transition-state theory on RPBE run on lone molybdenum adatom on a pseudomorphic Rh monolayer film on Cu(111) (remark: not checked against measurements; the added element's arrangement is assumed; the prefactor is assumed, and may be tenfold off) finished: surface-diffusion hop rate per path, lowest-barrier direction, 25 °C = 1.9e+07 s⁻¹, surface-diffusion hop rate per path, lowest-barrier direction, 100 °C = 3.1e+08 s⁻¹, surface-diffusion hop rate per path, lowest-barrier direction, 250 °C = 7.9e+09 s⁻¹, surface-diffusion hop rate per path, lowest-barrier direction, 400 °C = 5.1e+10 s⁻¹